crystal & space group & method & result & observed \\
\hline
orthorhombic PtGeSe & No. 29 & DFT-HSE06 & calculated least direct gap 1.54 eV; density 10.48 g/cm³; energy above competing phases -172 meV/atom & density 10.57 g/cm³ (X-ray density) \\
monoclinic NbGa$_{4}$O$_{8}$ & No. 12 & DFT-r2SCAN & formation energy -2.2 eV/atom & - \\